Within r2SCAN on HSE06 geometries, In at the Si position in 4H-carborundum (4H polytype, charge 0, spin 1/2, on the hexagonal site of Si, about C1 symmetry, nucleus: Si with 4 C at 1.86 to 1.89 Å, 5.01 Å from the atom with the most spin) (remark: rough, as it's sensitive to the k-mesh; the isotropic part lacks core polarization) is found to have a Fermi-contact hyperfine coupling a for silicon-29 of 14.7 MHz and an anisotropic ²⁹Si hyperfine constant b (A∥ = a + 2b) of -2.39 MHz.
Within PBEsol on HSE06 geometries, the C–Co complex (C_Si–Co_i) in c-elemental silicon (charge 0, spin 1/2, about C2v symmetry, nucleus: Si with 4 Si at 2.35 to 2.36 Å, 4.56 Å from the atom with the most spin, mean of 4 alike) (remark: the isotropic part lacks core polarization) is found to have a Fermi-contact hyperfine coupling a for silicon-29 of -11.5 MHz and an anisotropic ²⁹Si hyperfine constant b (A∥ = a + 2b) of -1.92 MHz.
The C–H complex (C_Si–H_i) in quartz (silicon(IV) oxide) [P3_221] (charge 0, spin 1/2, about C1 symmetry, nucleus: Si with 4 O at 1.61 to 1.65 Å, 2.66 Å from the atom with the most spin) was studied in DD-PBE0 on HSE06 geometries (remark: this charge is never the stable one; the isotropic part lacks core polarization), where its Fermi-contact hyperfine coupling a for silicon-29 equals -9.39 MHz and its anisotropic ²⁹Si hyperfine constant b (A∥ = a + 2b) equals -1.66 MHz.
Within r2SCAN on HSE06 geometries, the Ge–O complex (Ge_Si–O_i) in β-trisilicon tetranitride (charge -1, spin 1/2, about C1 symmetry, nucleus: Si with 1 O at 1.76 Å and 4 N at 1.77 to 1.90 Å, 1.76 Å from the atom with the most spin) (remark: this charge is never the stable one; the isotropic part lacks core polarization) is found to have a Fermi-contact hyperfine coupling a for silicon-29 of 26.4 MHz and an anisotropic ²⁹Si hyperfine constant b (A∥ = a + 2b) of -0.49 MHz.
Within r2SCAN on HSE06 geometries, C on N's site next to a vacancy of N in Si2N2O [Cmc21] (charge +3, spin 1/2, about C1 symmetry, nucleus: Si with 1 O at 1.61 Å, 2 N at 1.71 to 1.72 Å and 1 C at 1.81 Å, 1.81 Å from the atom with the most spin) (remark: the isotropic part lacks core polarization) is found to have a Fermi-contact hyperfine coupling a for silicon-29 of 32.1 MHz and an anisotropic ²⁹Si hyperfine constant b (A∥ = a + 2b) of -0.97 MHz.